Task: estimate the transition-state theory on optB88-vdW//r2SCAN+rVV10 (no better than guessing on published processes) result for the initial uptake of Si2Cl6 after the inhibitor (dimethylamino)trimethylsilane (100 Pa; a full layer wherever it stays) on Cu(111) (bare) versus SiOCH, represented by methylated amorphous SiO2 with 2.8 Si–CH3 and 1.4 OH per nm² (precursor gas at 10 Pa) (remark: r2SCAN+rVV10 missed its lab check on sticking probabilities; first steps on ideal surfaces, not a film's selectivity; one patch of a glass that a learned potential made; the limits are for a further step that takes 1 s or no time; the slab may have a lower form; this approach missed its lab check on selectivity; uptake on Cu(111) may be too low; uptake on SiOCH may be too low).
Answer: lower limit of log_10[R_uptake(Cu(111))/R_uptake(SiOCH)] at 550 °C 2.4 and upper bound for the uptake rate on Cu(111) relative to that on SiOCH, as log10, at 550 °C 4.5